DFT results

## Fe6GaSi (#187)
N12 results
atomic volume: 11 Å^3/atom